* rhombohedral lanthanum aluminum oxide (space group R-3c, No. 167), Hf_Al-V_O complex, charge state +1: r2SCAN (remark: such values missed their lab check, which had only other elements) Al 2p binding energy shift relative to defect-free bulk in the initial-state approximation (single atom 2.8 Å from the defect centre) 0.17 eV, average initial-state La 3d core-level shift (CLS, binding-energy scale) from pristine bulk for 2 atoms in the shell 2.9 Å from the defect center, lower in value of the shell's 2 environments -0.07 eV, initial-state ΔE_B(La 3d) w.r.t. perfect crystal (one atom at r = 2.9 Å from defect center, higher-valued of 2 site types at this r) -0.01 eV, La 3d binding energy shift relative to defect-free bulk in the initial-state approximation (single atom 3.0 Å from the defect centre) -0.06 eV, mean initial-state La 3d binding energy shift of 2 atoms at 4.0 Å from the defect centre, relative to the pristine crystal 0.22 eV
* zinc-blende AlAs (space group F-43m), Cu on Al's site, charge -2: r2SCAN (remark: such values missed their lab check, which had only other elements; one k-point can split like atoms by about 0.3 eV) mean initial-state Al 2p binding energy shift of 11 atoms at 4.0 Å from the defect centre, relative to the pristine crystal -0.72 eV